Calculated properties

Compound & Space group & Case & Functional & Remark & Result \\
\hline
monoclinic Pd$_2$NiF$_8$(1 0 0) surface & C2/m & 8.9 Å film & PBEsol & not the ground state; doubtful & spin polarization ratio near the Fermi energy 18.11 % \\
monoclinic Hf$_2$ZrTaS$_8$ & C2/m & two-dimensional structure, 1 layer & r2SCAN+D3(BJ)-ATM & - & WF 5.26 eV \\